D022 Ni3V, shear strain of +1.12% between the [100] and [001] directions; DFT-PBEsol; mean density of states in a window of roughly ±0.2 eV centred on E_F 0.661 states/eV per atom; Fermi velocity averaged over the Fermi surface 2.734 10⁵ m/s; ΔE vs. the undeformed cell 0.657 meV/atom; shear stress 1.742 GPa
AgTeF6 [Fm-3m], +1.6% biaxial strain in the (111) plane; DFT-PBEsol; mean density of states in a window of roughly ±0.2 eV centred on E_F 0.164 states/eV per atom; ΔE vs. the undeformed cell 0.731 meV/atom; average in-plane stress (tensile positive) 0.384 GPa
Co2MnMg [P4/mmm, #123]; r2SCAN+SOC; mean density of states in a window of roughly ±0.2 eV centred on E_F 0.868 states/eV per atom; maximum site-projected spin moment 2.636 Bohr magnetons; maximum on-site orbital magnetic moment (absolute value) 0.023 Bohr magnetons
ordered Ge0.25Si0.75 [R-3, #148], +1% (0001) biaxial strain, out-of-plane dimension fixed; GFN1-xTB (tight binding); mean density of states in a window of roughly ±0.2 eV centred on E_F 0.129 states/eV per atom; ΔE vs. the undeformed cell 1.908 meV/atom; average in-plane stress (tensile positive) 1.458 GPa
Zn5Sc [F-43m, #216], lattice parameters set to ScCu5 values; DFT-r2SCAN; mean density of states in a window of roughly ±0.2 eV centred on E_F 0.351 states/eV per atom
GaSrBaGe [Amm2, #38]; HSE12s; mean density of states in a window of roughly ±0.2 eV centred on E_F 0.399 states/eV per atom; Fermi velocity averaged over the Fermi surface 3.509 10⁵ m/s
La2Ni2Ga [Immm]; DFT-HSE06; mean density of states in a window of roughly ±0.2 eV centred on E_F 0.512 states/eV per atom
Pt3Nb [Pm-3m, #221], ε_biax = -0.5% in the (001) plane; DFT-HSE06; mean density of states in a window of roughly ±0.2 eV centred on E_F 1.088 states/eV per atom; Fermi velocity averaged over the Fermi surface 2.863 10⁵ m/s; ΔE vs. the undeformed cell 0.573 meV/atom; average in-plane stress (tensile positive) -1.393 GPa